HSE06 hybrid DFT run on O-vacancy defect near the HfO2(100) (orthorhombic)/Al2O3 (amorphous) interface, 3.9 Å into the amorphous Al2O3 from interface 2, at a site bonded to 3 Al (remark: one site in one model; a metastable level; this method missed its lab check; includes rebonding) finished: vertical +1 → 0 transition level above the valence band maximum of orthorhombic HfO2 = 5.42 eV, structural relaxation energy after vertical charging, q = +1 to q = 0 = 1.96 eV, vertical 0 → +1 transition level above the valence band maximum of orthorhombic HfO2 = 1.63 eV, structural relaxation energy after vertical charging, q = 0 to q = +1 = 1.84 eV, ΔQ between the relaxed geometries of charge states +1 and 0 = 5.6 amu^½ Å